BiCrO3 (bismuth chromite) in R3c was studied in a study of an altermagnet's splitting in HSE06 (with r²SCAN's k-mesh correction) (remark: from a coarse k-mesh), where its average altermagnetic splitting ⟨ΔE⟩ from HSE06 equals 0.036 eV.